| Crystal | Space group | Functional | Result |
|---|---|---|---|
| Ba₂TcH₇ | Cm, no. 8 | PBEsol | softest optical mode frequency at q = 0 (negative if unstable) 61.13 1/cm |
| Nb₆RuAu | Pm3̄, no. 200 | PBEsol | softest optical mode frequency at q = 0 (negative if unstable) 99.30 1/cm; electron-phonon coupling parameter 0.423; electron mean free path (EMFP) at room temperature 3.724 nm |